* tetragonal BaSrTa2O6 (space group P4/mmm, No. 123), neutral vacant oxygen site (site 3 of 3), 30-atom cell: PBEsol electronic density of states near the Fermi level (within about 0.4 eV) 0.243 states/eV per atom
* ZrMoCS (space group P-6m2), P substituting for S (next to 6 Mo), 25% P: PBEsol electronic density of states near the Fermi level (within about 0.4 eV) 0.472 states/eV per atom
* bcc Mo, rhenium on a lattice site, 1 in 32: PBE electronic density of states near the Fermi level (within about 0.4 eV) 0.691 states/eV per atom
* trigonal Au3CdPb (space group P3m1, No. 156): LDA electronic density of states near the Fermi level (within about 0.4 eV) 0.310 states/eV per atom
* monoclinic Sn3Ge8Si3 (space group Cm, No. 8): PBE electronic density of states near the Fermi level (within about 0.4 eV) 0.083 states/eV per atom
* monoclinic CdHfRe2Fe2 (space group Pm, No. 6): r²SCAN electronic density of states near the Fermi level (within about 0.4 eV) 0.710 states/eV per atom, spin polarization near the Fermi level 2.05 %, maximum atom-resolved spin moment 2.410 μB
* monoclinic Pt3PdGe2Si2 (space group Pm, No. 6): WC electronic density of states near the Fermi level (within about 0.4 eV) 0.268 states/eV per atom
* hexagonal TaWS4 (space group P-6m2, No. 187), tungsten-site antimony, 1 in 4: LDA electronic density of states near the Fermi level (within about 0.4 eV) 0.444 states/eV per atom